First-principles data

ZrHfS4 (space group C2/m), 67% unlike-species pairs, C2/m ordering; DFT (PBEsol) (remark: doubtful: it includes the strain energy of another functional's geometry); energy difference ΔE with respect to the C2/m arrangement having 33% dissimilar-atom pairs: 0.145 meV/atom
Mo2HfN3 (space group Cm); PW91 (remark: doubtful: it includes the strain energy of another functional's geometry); energy difference ΔE with respect to the C2/m arrangement having 33% dissimilar-atom pairs: -31.86 meV/atom